Q: What does r²SCAN shifted to the HSE06 gap give for Zn2(SO3)(SO4) (P-1)?
A: The long-wavelength refractive index is 1.71, the ion-clamped dielectric constant is 2.93, the n(589 nm) is 1.73, the long-wavelength birefringence is 0.087, the optical anisotropy Δn (589 nm) is 0.092 and the V-number is 55.

Q: What does r²SCAN give for HfNi9Ge2 (P4/mmm)?
A: The Hf 5d PDOS per atom integrated over occupied states is 3.3, the DOS-weighted average of E − EF over occupied Hf 5d states is -3.25 eV, the Ni 3d PDOS per atom integrated over occupied states is 8.9, the DOS-weighted average of E − EF over occupied Ni 3d states is -1.97 eV, the Ge 4s PDOS per atom integrated over occupied states is 1.5 and the DOS-weighted average of E − EF over occupied Ge 4s states is -9.83 eV.